First-principles data

When F<sub>6</sub>NO<sub>2</sub>Pt (No. 65) (pressure: 4 GPa) is calculated with r2SCAN+D3(BJ), the longest O–X distance (X = first-shell neighbor) is 1.130 angstrom and the volumetric change is -9.496 %. We ran PET-OMat-S (machine-learned potential) on ordered TiIn<sub>0.8</sub>Ga<sub>0.2</sub> (No. 123) (+1.5% axial strain in the [110] direction) and found that its volume per atom is 18.6 A^3/atom. We ran r2SCAN+rVV10 on Al3B4Sb5As2 (Imm2) (remark: doubtful: it includes the strain energy of another functional's geometry) and found that its E<sub>f</sub> is 0.19 eV atom⁻¹. We ran LDA on ordered GeS<sub>0.25</sub>Se<sub>0.75</sub> (No. 6) and found that its calculated minimum direct energy gap is 0.865 eV. We ran r²SCAN on Cl<sub>4</sub>Li<sub>2</sub>Mn (No. 82) and found that its magnetization M is 0.71 μ_B/atom. When CsFrNaSb (No. 164) is calculated with PBEsol, the volume per atom is 45.0 A^3/atom. When AlSF (P-1) is calculated with r2SCAN+D3(BJ), the bulk elastic modulus is 32 GPa. When V2Re2S3Te5 (P3m1) is calculated with PBEsol+DMFT, the largest screened d-shell local moment in the paramagnetic phase is 0.832 Bohr magnetons, the instantaneous d-shell moment (maximum over sites) is 2.044 Bohr magnetons and the quasiparticle mass enhancement is 1.433. When Au<sub>2</sub>F<sub>5</sub>Pd (No. 12) (under uniaxial strain of +2% in the [100] direction, other dimensions fixed) is calculated with LDA (remark: doubtful), the average DOS within approximately ±0.2 eV of the Fermi level is 0.323 states/eV per atom. We ran LDA on Se<sub>5</sub>Te<sub>3</sub>VW<sub>3</sub> (No. 156) and found that its magnetization M is 0.00 μ_B/atom. We ran PBEsol on Ag<sub>3</sub>Cl<sub>5</sub> (No. 12) (+1% axial strain in the [010] direction) and found that its volume per atom is 23.7 A^3/atom. When ordered BaLaCuSe<sub>1.5</sub>S<sub>1.5</sub> (No. 6) is calculated with r²SCAN, the harmonic mean of the directional hole effective masses is 1.497 m_e.